| Formula | Symmetry | Case | Method | Result |
|---|---|---|---|---|
| S2 Sm1 | Pbcm | - | rVV10 | density of states within about 0.4 eV of the Fermi level 1.698 states/eV per atom; spin polarisation near the Fermi level 88.06 %; largest spin moment on one atom 5.151 μB; energy relative to the P21/c structure 113.0 meV/atom |
| Mg4TeSeS10 | P-1 | at 3 GPa | r2SCAN | density of states within about 0.4 eV of the Fermi level 0.187 states/eV per atom |
| Sc5 Sn3 | P6_3/mcm | - | r2SCAN | density of states within about 0.4 eV of the Fermi level 0.667 states/eV per atom |
| C2 Ge1 Sc3 | P6_3/mmc | -1.5% biaxial strain parallel to (11-20) | r2SCAN | density of states within about 0.4 eV of the Fermi level 0.581 states/eV per atom; energy relative to the unstrained cell 3.007 meV/atom; mean in-plane stress, positive in tension -2.398 GPa |